Computed values

1T-GeS2 in P-3m1 by diffusion Monte Carlo on cohesion (with LDA's fixed nodes) → diffusion Monte Carlo cohesive energy 3.49 eV atom⁻¹ [experimental value: GeS2 (phase not stated): cohesive energy 3.63 eV per atom (heats of formation)]